Simulation summary

At the r²SCAN+D4 level, germanium(II) selenide (No. 29) shows an interlayer sliding barrier of 1.10 meV/Å².